Simulation summary

[r²SCAN] Pd2InO4 [I41/a]: quadrupole coupling size (O) = 4.59 MHz, highest NQR line (O) = 1.34 MHz
[r²SCAN] Mg7Ni2In2 [Immm]: quadrupole coupling size (In) = 122 MHz, highest NQR line (In) = 20.2 MHz
[r²SCAN] RuIr6Zn [P4/mmm]: quadrupole coupling size (Zn) = 3.91 MHz, highest NQR line (Zn) = 1.17 MHz
[r2SCAN+rVV10] Sc(SeH)Se [Pmn21]: quadrupole coupling size (H) = 0.118 MHz, highest NQR line (H) = 0.088 MHz
[r²SCAN] NaBC4N4 [Fd-3m]: quadrupole coupling size (N) = 4.25 MHz, highest NQR line (N) = 3.19 MHz
[r2SCAN+U] CaCoOsO6 [P312]: quadrupole coupling size (Co) = 11.6 MHz, highest NQR line (Co) = 2.44 MHz, field gradient Vzz (O) = -3.84 ×10²¹ V/m², field gradient's asymmetry (O) = 0.57, quadrupole coupling size (O) = 2.38 MHz, highest NQR line (O) = 0.676 MHz
[r²SCAN] CaNbVIr2 [I-4m2]: quadrupole coupling size (Nb) = 82.9 MHz, highest NQR line (Nb) = 13.8 MHz, field gradient Vzz (V) = 3.34 ×10²¹ V/m², field gradient's asymmetry (V) = 0.00, quadrupole coupling size (V) = 4.20 MHz, highest NQR line (V) = 0.900 MHz
[r2SCAN+U] RaLaNiRuO6 [I-4]: quadrupole coupling size (Ru) = 11.7 MHz, highest NQR line (Ru) = 3.50 MHz
[r²SCAN] ZrTiAl [Cmcm]: quadrupole coupling size (Ti) = 7.99 MHz, highest NQR line (Ti) = 1.69 MHz, field gradient Vzz (Al) = 1.34 ×10²¹ V/m², field gradient's asymmetry (Al) = 0.28, quadrupole coupling size (Al) = 4.76 MHz, highest NQR line (Al) = 1.41 MHz
[r2SCAN+rVV10] C8H6Cl2CuN2 [C2/m]: quadrupole coupling size (N) = 2.99 MHz, highest NQR line (N) = 2.53 MHz
[r²SCAN] CrMnSi2 [P21]: quadrupole coupling size (Mn) = 19.1 MHz, highest NQR line (Mn) = 5.60 MHz
[r²SCAN] BaPb2BrF5 [P4/nmm]: quadrupole coupling size (Br) = 16.8 MHz, highest NQR line (Br) = 8.38 MHz